DFT results

We ran DFT-r2SCAN on orthorhombic manganese iron rhodium arsenide Mn3Fe2RhAs3 (space group Amm2) and found that its partial DOS of Mn 3d states at E_F per eV and Mn atom is 0.30, its partial DOS of Fe 3d states at E_F per eV and Fe atom is 0.53, its partial DOS of Rh 4d states at E_F per eV and Rh atom is 0.39, its partial DOS of As 4s states at E_F per eV and As atom is 0.034 and its partial DOS of As 4p states at E_F per eV and As atom is 0.23.
When tetragonal Ni2AuAl2 intermetallic (space group P4/mbm) is calculated with DFT-r2SCAN, the partial DOS of Ni 3d states at E_F per eV and Ni atom is 0.52, the partial DOS of Au 5d states at E_F per eV and Au atom is 0.12 and the partial DOS of Al 3p states at E_F per eV and Al atom is 0.28.
When monoclinic strontium palladium antimonide Sr2Pd6Sb (space group C2/m) is calculated with DFT-r2SCAN, the partial DOS of Sr 4d states at E_F per eV and Sr atom is 0.28, the partial DOS of Pd 4d states at E_F per eV and Pd atom is 0.35, the partial DOS of Sb 5s states at E_F per eV and Sb atom is 0.081 and the partial DOS of Sb 5p states at E_F per eV and Sb atom is 0.83.
We ran DFT-r2SCAN on tetragonal Sc2MgPt4Ga intermetallic (space group P4/mmm) and found that its partial DOS of Sc 3d states at E_F per eV and Sc atom is 0.51, its partial DOS of Pt 5d states at E_F per eV and Pt atom is 0.18, its partial DOS of Ga 4s states at E_F per eV and Ga atom is 0.059 and its partial DOS of Ga 4p states at E_F per eV and Ga atom is 0.34.